First-principles data

PBEsol ΔSCF on r²SCAN+rVV10 geometries run on hydroxylated (001) surface of monoclinic HfO2 with 7.6 bridging OH groups per nm², surface O atom (bonded to H and 2 Hf, and to Hf of the adsorbate; level with the adsorbate-free surface's top heavy atom) beside intact adsorbed Hf(NMe2)4, surface coverage 0.95 nm⁻² (remark: its lab check passed, but had no case like this; at best metastable, as a reacted form is lower) finished: O 1s core ionization energy (relative to the vacuum level of the surface with no adsorbate, calibrated using one experimental peak) = 536.83 eV, EB(O 1s) − EB(substrate O 1s) = 1.43 eV
HSE06 ΔSCF on r²SCAN+rVV10 geometries run on hydroxylated α-cristobalite SiO2(101) (single silanols, 4.9 OH/nm²), surface O atom (bonded to H and Si, and to Zn of the adsorbate; donating an H bond to O; level with the adsorbate-free surface's top heavy atom) beside the adsorbed product of the step O-ZnMe* + O3 → O-Zn(OOOMe)* (earlier: ZnMe2 binds at O-H and loses Me as CH4), surface coverage 0.61 nm⁻² (remark: its lab check passed, but had no case like this; the product may have lower forms) finished: O 1s core ionization energy (relative to the vacuum level of the surface with no adsorbate, calibrated using one experimental peak) = 539.42 eV, EB(O 1s) − EB(substrate O 1s) = 1.47 eV